| crystal | case | method | remark | result |
|---|---|---|---|---|
| ZnO (wurtzite), Mg content 33.3% of cation sites | (0001) film, εxx = εyy = +1%, single SQS cell (Zn32Mg16O48) | r2SCAN | not checked against measurements | square of the thickness-mode electromechanical coupling factor kt 15.7 % |
| free pair of neutral aluminum and selenium atoms | energy: CM frame, scattering: classical, potential: repulsive part, state: lowest found | scalar-relativistic MP2 | not checked against measurements | cross section for momentum transfer at an energy of 100 eV 3.31 Å²; cross section for momentum transfer at an energy of 300 eV 1.89 Å² |